TiSn3S4Se4 (R3m)
functional: LDA
ΔH_f: -0.58 eV/atom

BiSbSeTe2 (Pm)
functional: optB88-vdW
ΔH_f: -0.24 eV/atom

In5P4As (Imm2)
functional: MACE-MPA-0+D3(BJ) (machine-learned potential)
ΔH_f: -0.18 eV/atom

Al2TaNbO8 (Cm)
functional: MACE-MPA-0 (machine-learned potential)
ΔH_f: -3.03 eV/atom

GeSSe (P3m1)
functional: TPSS
remark: doubtful: it includes the strain energy of another functional's geometry
ΔH_f: -0.17 eV/atom

Ta3ReS4Te4 (Pm)
functional: SevenNet-0 (machine-learned potential)
remark: doubtful: it includes the strain energy of another functional's geometry
ΔH_f: -0.62 eV/atom

ullmannite nickel antimonide sulfide
functional: PBE
remark: doubtful: it includes the strain energy of another functional's geometry
ΔH_f: -0.26 eV/atom

InGaSeTe (R3m), sheet, 1 layer
functional: PET-OMat-S+D3(BJ) (machine-learned potential)
ΔH_f: -0.27 eV/atom

WMoSi4 (C2/m)
functional: revPBE
remark: doubtful: it includes the strain energy of another functional's geometry
ΔH_f: -0.37 eV/atom

SnC3Si8 (Cm)
functional: PBEsol
ΔH_f: 0.15 eV/atom

LaBi2Pb (P4/mmm)
functional: r²SCAN+SOC
remark: doubtful: it includes the strain energy of another functional's geometry
ΔH_f: -0.61 eV/atom

ScAl2InO6 (Cm)
functional: LDA
ΔH_f: -2.98 eV/atom

Ti3Co3Si2Ge (P-6)
functional: PBE
ΔH_f: -0.73 eV/atom

monoclinic zirconium oxide
functional: PBEsol
ΔH_f: -3.52 eV/atom
expt.: formation enthalpy = -1100.6 kJ/mol (monoclinic, 298 K)

Zr3Ru3V2Si (P-6)
functional: PET-MAD-S 1.6 (machine-learned potential)
ΔH_f: -0.43 eV/atom

CsRbPbSnCl6 (P2/m)
functional: PBEsol
ΔH_f: -1.50 eV/atom